DFT results

## Sb2GaN2As in P3m1, on the lattice of In2GaN2As
MS-B86bl results
electronic density of states near the Fermi level (within about 0.2 eV): 0.374 states/eV per atom

## Li3Ti3Ir3SnSi2 in Imm2, +2.25% biaxial strain in the (100) plane
PBEsol results
average volume per atom: 14.2 Å3/atom

## Rb$_{2}$ZrCl$_{2}$I$_{4}$ in #12
r2SCAN results
calculated bandgap: 2.26 eV

## copper aluminum fluoride (CuAlF$_{6}$) in #148
r2SCAN results
largest atomic spin magnetic moment: 1.274 Bohr magnetons